First-principles data

r²SCAN predicts that the Σ13 (510)[001] symmetric tilt grain boundary in diamond-cubic C (remark: a lower structure may exist) has a minimum C-C distance of 1.48 Å.